Q: What does r2SCAN give for triclinic LiNa3O5W in P-1?
A: The closest W–O contact distance is 1.82 Å, the closest Li–O contact distance is 1.99 Å and the closest Na–O contact distance is 2.24 Å.

Q: What does r²SCAN+rVV10 give for tetragonal BiF4 in I4/mmm?
A: The closest Bi–F contact distance is 2.13 Å.